Calculated properties

tetragonal W2TcAlSi5 (P4/nmm, #129) was studied in DFT (r2SCAN), where its magnetization M equals 0.00 μB per atom.
monoclinic Hg3Sb2OF6 (C2, #5) was studied in DFT (r2SCAN), where its density equals 6.23 g/cm3 and its cohesive energy (E_coh) equals 2.92 eV atom⁻¹.
orthorhombic Na2Al2SeS3 (Fmm2, #42) was studied in r2SCAN, of the electrons alone, at long wavelengths, where its refractive index n equals 2.103 and its birefringence δ equals 0.172.
orthorhombic Hf3MoTc2Ge3 (Amm2, #38) was studied in DFT (PBEsol), where its magnetization M equals 0.00 μB per atom.